DFT results

formula & symmetry & system & theory & remark & result \\
\hline
CoNiI4 & #12 & - & rev-vdW-DF2 & - & near-Fermi-level density of states (DOS, window half-width ≈ 0.2 eV) 0.764 states/eV per atom; spin polarization P close to the Fermi level 35.91 %; highest spin magnetic moment among all atomic sites 1.093 μ_B \\
Ti2PtNiSi2 & #31 & (100) face, t_film = 7.4 Å & r²SCAN & - & near-Fermi-level density of states (DOS, window half-width ≈ 0.2 eV) 0.729 states/eV per atom \\
InBP2 & #160 & - & PBE+D3(BJ) & - & near-Fermi-level density of states (DOS, window half-width ≈ 0.2 eV) 0.088 states/eV per atom \\
CoCu3 & #221 & - & PW91 & - & near-Fermi-level density of states (DOS, window half-width ≈ 0.2 eV) 1.005 states/eV per atom; Fermi velocity averaged over the Fermi surface 2.302 10⁵ m/s; spin polarization P close to the Fermi level -69.30 %; highest spin magnetic moment among all atomic sites 1.323 μ_B \\
TiSi & - & slab cut parallel to the (010) plane, ca. 8 Å thick, outermost titanium exchanged for tantalum & GGA-PBEsol & - & near-Fermi-level density of states (DOS, window half-width ≈ 0.2 eV) 0.687 states/eV per atom \\
TaNb5N6 & #189 & (10-10) face, t_film = 8.9 Å & RPBE & - & near-Fermi-level density of states (DOS, window half-width ≈ 0.2 eV) 0.564 states/eV per atom \\
MgAg3 & - & (100) film, about 8 Å thick, with Cd for the outermost Mg & LDA & doubtful & near-Fermi-level density of states (DOS, window half-width ≈ 0.2 eV) 0.317 states/eV per atom \\
Hg2In & I4/mmm & - & optB88-vdW & - & near-Fermi-level density of states (DOS, window half-width ≈ 0.2 eV) 0.347 states/eV per atom; Fermi velocity averaged over the Fermi surface 12.75 10⁵ m/s \\